* Rb₂PdCdHgCl₈ [Cm]: GGA-PBEsol (remark: doubtful: the cell and its end members may not have kept one structure) mixing energy relative to Rb₂PdHg₂Cl₈ and Rb₂PdCd₂Cl₈ in the C2/m structure 4.458 meV/atom